First-principles data

r2SCAN+rVV10 predicts that RuO4 adsorbed on a-HfO<sub>2</sub> with an OH site density of 6.7 sites/nm² (1.19 nm² supercell) (remark: a structure isn't fully relaxed; one patch of a glass that a learned potential made) has a minimum interatomic distance between O of the adsorbed molecule and Hf of the substrate surface of 2.46 Å and a net charge of the adsorbed molecule by Bader charge analysis of -0.26 e.

RPBE//rev-vdW-DF2 gives the reaction Ti(N(CH3)2)(NH2)* → Ti(HN(CH3)2)(NH)* on N/Ti-terminated TiN(100) an E<sub>TS</sub> − E<sub>IS</sub>, with the adsorbed reactant as initial state of 1.77 eV.

r2SCAN-D4/SMD//B3LYP-D4 with no outer waters gives the aqueous conversion of [Sn(H2O)6]⁴⁺ (octahedral, singlet) to [Sn(H2O)7]⁴⁺ (capped trigonal prismatic, singlet) (water gained or lost referenced to the liquid) (remark: not checked against measurements) a standard-state Gibbs free energy change (25 °C) of 1.8 kJ/mol.

HSE06 on r2SCAN geometries gives an O atom (bonded to 2 Ga and 1 Zn; 2.97 Å from the defect) at an O vacancy holding one H (charge +1; as H on metal; the missing O was bonded to 3 Ga; nearest metals Ga at 1.8 Å, Ga at 2.0 Å, Ga at 2.3 Å, Zn at 3.2 Å and Ga at 3.3 Å) in Ga-Zn-O in the amorphous phase (Ga:Zn at. ratio 2:1) (remark: such values missed their lab check; a learned potential made the glass) a ¹⁷O quadrupolar coupling constant C_Q of 6.09 MHz.

transition-state theory on optB88-vdW//r2SCAN+rVV10 predicts that the reaction HfCl4 → HfCl3* + Cl* at a full inhibitor layer of acetylacetone (enol) (bound by Hacac → C5H7O2* + H*; 2.6 per nm²) on bare TiSi<sub>2</sub> (C54) (001) (cell footprint 1.57 nm², gas pressure set to 10 Pa) (remark: not checked against measurements; an unconfirmed saddle; other bonds change too; the inhibitors move aside, over an unknown barrier; the slab has a lower form; with estimated vibrations) has an Arrhenius activation energy at 250 °C, relative to the adsorbed state of 1.17 eV, a lg(k/s⁻¹) for the reaction starting from the adsorbed state, 250 °C of 1.9, a log10(k<sub>rev</sub>/s⁻¹) at 250 °C of 9.5 and a log10 of the gross forward rate per site in s⁻¹ at 250 °C, not corrected for the reverse reaction of -7.2.

HSE06 ΔSCF on r2SCAN geometries gives the F-C pair (F<sub>i</sub>–C<sub>Si</sub>) in c-Si (charge +1, atom: C with 4 Si at 1.93 to 2.04 Å, part of the defect) (remark: such values missed their lab check; one k-point can split like atoms by about 0.3 eV) a ΔE<sub>B</sub>(C 1s) relative to C_Si (q = 0) of 0.31 eV.

PBE0-D3(BJ) gives gaseous ZnH(hmds) (hmds: bis(trimethylsilyl)amido) a dipole moment μ of 0.10 D, a HOMO level of -6.78 eV, a computed E<sub>gap</sub> (HOMO-LUMO) of 6.44 eV, a zero-point correction of 616.8 kJ/mol, a S⦵(298 K) of 556 J/(mol K) and a harmonic wavenumber of the strongest infrared band of 1003 cm^-1.

HSE06 on r2SCAN geometries predicts that a Zn atom (bonded to 4 O; to 5 O without the defect; 2.42 Å from the defect) at an O vacancy (charge 0; the missing O was bonded to 2 In, 1 Ga and 1 Zn; nearest metals In at 2.0 Å, In at 2.1 Å, Ga at 2.4 Å, Zn at 2.4 Å and In at 3.2 Å) in a-InGaZnO<sub>4</sub> (remark: such values missed their lab check; a learned potential made the glass) has a ⁶⁷Zn quadrupole coupling constant (C_Q) of -21.2 MHz.

r2SCAN gives cleavage fracture on a (111) plane decorated with Ge_Ag substitutional defects in Ag in Fm-3m (Ge in the uncleaved crystal, Ge areal density 3.42 nm⁻², i.e. 1 per 4 primitive 2D cells, uncharged cell, interlayer spacing 2.37 Å at the cut) a partial charge on germanium from Bader analysis of 0.01 e, a d<sub>min</sub>(Ge-Ag) of 2.903 Å and a length increase ΔL perpendicular to the sheet of 0.01 Å.

HISS predicts that the Ir interstitial (Ir<sub>i</sub>) in sapphire (Al<sub>2</sub>O<sub>3</sub>) (total magnetic moment 1 μB for q = 0 and 0 μB for q = -1, metastable configuration at q = 0) (remark: one charge is never the lowest (negative U); such values missed their lab check) has an emission FWHM at 0 K for electron capture in charge state 0 of 0.55 eV and a spectral width of the emission at T = 0 K (h⁺ capture, initial q = -1) of 0.59 eV.

a collision-limit estimate on PBE0-D3(BJ) predicts that the gas-phase reaction BMe2(OMe) → BMe(OMe) + Me (remark: not checked against measurements) has an upper bound on log10(k∞/s⁻¹) at 200 °C of -27.4, an upper bound on log10(k∞/s⁻¹) at 300 °C of -19.4 and an upper bound on log10(k∞/s⁻¹) at 400 °C of -13.7.

scalar-relativistic Hartree-Fock gives the isolated neutral Sc–Lu diatomic system (lowest electronic state found, relative to the separated-atom limit) (remark: not checked against measurements) an interatomic potential energy U(r) at r = 0.7 Å of 605.2 eV, an interatomic potential energy U(r) at r = 0.8 Å of 361.7 eV, an interatomic potential energy U(r) at r = 0.9 Å of 223.3 eV, an interatomic potential energy U(r) at r = 1 Å of 142.6 eV, an interatomic potential energy U(r) at r = 1.1 Å of 92.90 eV and an interatomic potential energy U(r) at r = 1.2 Å of 62.43 eV.